Computed values

r2SCAN shifted to the HSE06 gap run on samarium iodate (P2_1/c, No. 14) (remark: 4f levels left out) finished: photon energy at which the direct absorption coefficient reaches 1 μm⁻¹ = 5.05 eV, theoretical absorption threshold measured from the band-gap energy = 0.06 eV, photon energy at which the direct absorption coefficient reaches 10 μm⁻¹ = 5.27 eV, coefficient of direct absorption for 589 nm light = 0.00 per μm, ideal solar cell efficiency for a 0.5 μm thick absorber with direct absorption only = 0.0 %
r2SCAN+rVV10 shifted to the HSE06 gap run on Tl5AtCl4 (C2/m) finished: photon energy at which the direct absorption coefficient reaches 1 μm⁻¹ = 2.80 eV, theoretical absorption threshold measured from the band-gap energy = 0.09 eV, photon energy at which the direct absorption coefficient reaches 10 μm⁻¹ = 3.49 eV, coefficient of direct absorption for 589 nm light = 0.00 per μm, ideal solar cell efficiency for a 0.5 μm thick absorber with direct absorption only = 6.8 %
r2SCAN+rVV10 shifted to the HSE06 gap run on K2Li3I5 (C2/m) finished: photon energy at which the direct absorption coefficient reaches 1 μm⁻¹ = 5.12 eV, theoretical absorption threshold measured from the band-gap energy = 0.12 eV, photon energy at which the direct absorption coefficient reaches 10 μm⁻¹ = 5.88 eV, coefficient of direct absorption for 589 nm light = 0.00 per μm, ideal solar cell efficiency for a 0.5 μm thick absorber with direct absorption only = 0.0 %
r2SCAN+rVV10 shifted to the HSE06 gap run on TlAlThS4 (thallium aluminum thorium sulfide) (P2_1/m, No. 11) finished: photon energy at which the direct absorption coefficient reaches 1 μm⁻¹ = 3.50 eV, theoretical absorption threshold measured from the band-gap energy = 0.44 eV, photon energy at which the direct absorption coefficient reaches 10 μm⁻¹ = 4.10 eV, coefficient of direct absorption for 589 nm light = 0.00 per μm, ideal solar cell efficiency for a 0.5 μm thick absorber with direct absorption only = 1.0 %
r2SCAN+rVV10 shifted to the HSE06 gap run on Rb3DyY2Se6 (C2/m) (remark: 4f levels left out) finished: photon energy at which the direct absorption coefficient reaches 1 μm⁻¹ = 3.55 eV, theoretical absorption threshold measured from the band-gap energy = 0.80 eV, photon energy at which the direct absorption coefficient reaches 10 μm⁻¹ = 3.62 eV, coefficient of direct absorption for 589 nm light = 0.00 per μm, ideal solar cell efficiency for a 0.5 μm thick absorber with direct absorption only = 0.8 %
r2SCAN shifted to the HSE06 gap run on CaTi2O5 (calcium titanium oxide) (Cmcm, No. 63) finished: photon energy at which the direct absorption coefficient reaches 1 μm⁻¹ = 4.75 eV, theoretical absorption threshold measured from the band-gap energy = 0.34 eV, photon energy at which the direct absorption coefficient reaches 10 μm⁻¹ = 4.82 eV, coefficient of direct absorption for 589 nm light = 0.00 per μm, ideal solar cell efficiency for a 0.5 μm thick absorber with direct absorption only = 0.0 %
r2SCAN+rVV10 shifted to the HSE06 gap run on barium hypophosphite (Ccce, No. 68) finished: photon energy at which the direct absorption coefficient reaches 1 μm⁻¹ = 7.12 eV, theoretical absorption threshold measured from the band-gap energy = 0.54 eV, photon energy at which the direct absorption coefficient reaches 10 μm⁻¹ = 7.59 eV, coefficient of direct absorption for 589 nm light = 0.00 per μm, ideal solar cell efficiency for a 0.5 μm thick absorber with direct absorption only = 0.0 %
r2SCAN+rVV10 shifted to the HSE06 gap run on RbAgSeCl6 (P312) finished: photon energy at which the direct absorption coefficient reaches 1 μm⁻¹ = 3.28 eV, theoretical absorption threshold measured from the band-gap energy = 0.03 eV, photon energy at which the direct absorption coefficient reaches 10 μm⁻¹ = 3.35 eV, coefficient of direct absorption for 589 nm light = 0.00 per μm, ideal solar cell efficiency for a 0.5 μm thick absorber with direct absorption only = 2.2 %
r2SCAN shifted to the HSE06 gap run on Ca2Sn3O8 (calcium tin oxide) (P6_3mc, No. 186) finished: photon energy at which the direct absorption coefficient reaches 1 μm⁻¹ = 4.25 eV, theoretical absorption threshold measured from the band-gap energy = 0.33 eV, photon energy at which the direct absorption coefficient reaches 10 μm⁻¹ = 5.41 eV, coefficient of direct absorption for 589 nm light = 0.00 per μm, ideal solar cell efficiency for a 0.5 μm thick absorber with direct absorption only = 0.0 %
r2SCAN shifted to the HSE06 gap run on BaZr4(AsO4)6 (R-3) finished: photon energy at which the direct absorption coefficient reaches 1 μm⁻¹ = 6.50 eV, theoretical absorption threshold measured from the band-gap energy = 0.03 eV, photon energy at which the direct absorption coefficient reaches 10 μm⁻¹ = 6.87 eV, coefficient of direct absorption for 589 nm light = 0.00 per μm, ideal solar cell efficiency for a 0.5 μm thick absorber with direct absorption only = 0.0 %
r2SCAN shifted to the HSE06 gap run on Rb2LuSi4O10F (P2_1/m, No. 11) finished: photon energy at which the direct absorption coefficient reaches 1 μm⁻¹ = 7.06 eV, theoretical absorption threshold measured from the band-gap energy = 0.36 eV, photon energy at which the direct absorption coefficient reaches 10 μm⁻¹ = 8.91 eV, coefficient of direct absorption for 589 nm light = 0.00 per μm, ideal solar cell efficiency for a 0.5 μm thick absorber with direct absorption only = 0.0 %
r2SCAN+U shifted to the HSE06 gap run on NaMn(SO4)2 (P-1, No. 2) finished: photon energy at which the direct absorption coefficient reaches 1 μm⁻¹ = 2.96 eV, theoretical absorption threshold measured from the band-gap energy = 0.25 eV, photon energy at which the direct absorption coefficient reaches 10 μm⁻¹ = 3.87 eV, coefficient of direct absorption for 589 nm light = 0.00 per μm, ideal solar cell efficiency for a 0.5 μm thick absorber with direct absorption only = 4.5 %
r2SCAN shifted to the HSE06 gap run on Cu2MnSiS4 (I-42m, No. 121) finished: photon energy at which the direct absorption coefficient reaches 1 μm⁻¹ = 2.89 eV, theoretical absorption threshold measured from the band-gap energy = 0.03 eV, photon energy at which the direct absorption coefficient reaches 10 μm⁻¹ = 3.49 eV, coefficient of direct absorption for 589 nm light = 0.00 per μm, ideal solar cell efficiency for a 0.5 μm thick absorber with direct absorption only = 5.6 %
r2SCAN+rVV10 shifted to the HSE06 gap run on C17H20N2O (P1, No. 1) finished: photon energy at which the direct absorption coefficient reaches 1 μm⁻¹ = 4.49 eV, theoretical absorption threshold measured from the band-gap energy = 0.07 eV, photon energy at which the direct absorption coefficient reaches 10 μm⁻¹ = 4.50 eV, coefficient of direct absorption for 589 nm light = 0.00 per μm, ideal solar cell efficiency for a 0.5 μm thick absorber with direct absorption only = 0.0 %
r2SCAN shifted to the HSE06 gap run on KNpV2O8 (potassium neptunium vanadium oxide) (C2/m, No. 12) finished: photon energy at which the direct absorption coefficient reaches 1 μm⁻¹ = 3.18 eV, theoretical absorption threshold measured from the band-gap energy = 0.37 eV, photon energy at which the direct absorption coefficient reaches 10 μm⁻¹ = 3.54 eV, coefficient of direct absorption for 589 nm light = 0.00 per μm, ideal solar cell efficiency for a 0.5 μm thick absorber with direct absorption only = 3.4 %
r2SCAN shifted to the HSE06 gap run on Zn3TeO6 (C2/c) finished: photon energy at which the direct absorption coefficient reaches 1 μm⁻¹ = 3.81 eV, theoretical absorption threshold measured from the band-gap energy = 0.58 eV, photon energy at which the direct absorption coefficient reaches 10 μm⁻¹ = 4.54 eV, coefficient of direct absorption for 589 nm light = 0.00 per μm, ideal solar cell efficiency for a 0.5 μm thick absorber with direct absorption only = 0.4 %